Simulation summary

* beta-Si₃N₄: derived from diffusion Monte Carlo on cohesion (with LDA's fixed nodes) and from the RPA on formation and cohesion (on r²SCAN's orbitals) RPA underestimation of the cohesive energy 0.23 eV atom⁻¹
* K3Ag3Bi2 in R-3m: r²SCAN+rVV10 mean atomic volume 31.0 Å^3/atom
* orthorhombic KPO₃ in Pnma: diffusion Monte Carlo on cohesion (with LDA's fixed nodes, against r²SCAN) cohesive energy correction ΔE_coh from diffusion quantum Monte Carlo 0.03 eV atom⁻¹
* tetragonal Ti₂MoTl in P4/mmm: DFT (LDA) formation energy -0.17 eV atom⁻¹
* monoclinic RbGeH in P2₁/m: DFT-r2SCAN ρ_calc 3.47 g/cc, signed distance to the hull of all other phases (positive above) 8 meV per atom, cohesive energy per atom 2.54 eV atom⁻¹
* (202̄1) hexagonal Hf₂Ta₂Al₃ surface in P6/mmm: DFT-r2SCAN γ_surf 2.26 J m-2
* Hf15SiO32 in P1, (01-1) surface: r²SCAN+rVV10 γ_surf 1.57 J m-2
* monoclinic Pr₂Ir₂Ga in C2/c: DFT-r2SCAN mean atomic volume 21.9 Å^3/atom